{"compound": "fluorite-type TiH2 (111) surface", "system": "10.2 Å thick film", "method": "GGA-PBE", "surface energy σ [J/m²]": 1.29}
{"compound": "TiRuGe", "space_group": "P4/nmm", "system": "(001) surface, 6.1 Å film", "method": "PET-MAD-S 1.6 (machine-learned potential)", "surface energy σ [J/m²]": 1.03}
{"compound": "Ti3MoN2 (100) surface", "space_group": "Imm2, #44", "system": "4.1 Å thick film", "method": "r²SCAN", "surface energy σ [J/m²]": 1.86}
{"compound": "SnMgO2 (100) surface", "space_group": "P4/nmm, #129", "system": "4.7 Å thick film", "method": "MACE-MPA-0+D3(BJ) (machine-learned potential)", "surface energy σ [J/m²]": 1.32}
{"compound": "Sc4InN5 (001) surface", "space_group": "I4/m, #87", "system": "4.5 Å thick film", "method": "LDA", "remark": "doubtful: it includes the strain energy of another functional's geometry", "surface energy σ [J/m²]": 1.37}
{"compound": "MgZnSe2 (11-20) surface", "space_group": "R3m, #160", "system": "4.1 Å thick film", "method": "GGA-PBE", "surface energy σ [J/m²]": 0.30}
{"compound": "L12 Fe3Ge (111) surface", "system": "4.1 Å thick film", "method": "revPBE", "remark": "doubtful: it includes the strain energy of another functional's geometry", "surface energy σ [J/m²]": 1.34}
{"compound": "NbSiAs (100) surface", "space_group": "P4/nmm, #129", "system": "7.0 Å thick film", "method": "GGA-PBE", "remark": "doubtful: it includes the strain energy of another functional's geometry", "surface energy σ [J/m²]": 1.90}
{"compound": "TiMo (010) surface", "space_group": "Cmmm, #65", "system": "9.2 Å thick film", "method": "GGA-PBEsol", "remark": "doubtful: it includes the strain energy of another functional's geometry", "surface energy σ [J/m²]": 2.39}
{"compound": "LiZn (001) surface", "space_group": "Fd-3m, #227", "system": "4.5 Å thick film", "method": "LDA", "surface energy σ [J/m²]": 1.01}
{"compound": "HfSiC2 (11-20) surface", "space_group": "R3m, #160", "system": "6.6 Å thick film", "method": "SevenNet-l3i5 (machine-learned potential)", "remark": "doubtful: the cell, or its vacuum, may be too small for this result", "surface energy σ [J/m²]": 1.23}
{"compound": "monoclinic Nb6C5 (110) surface", "system": "13.6 Å thick film", "method": "GGA-PBEsol", "remark": "doubtful: it includes the strain energy of another functional's geometry", "surface energy σ [J/m²]": 3.13}